* WS2 (0001) (P6_3/mmc)/Te2O5 (001) (P2_1): r²SCAN+rVV10 with HSE06 band edges valence offset (film less substrate) 2.67 eV, conduction offset (film less substrate) 0.840 eV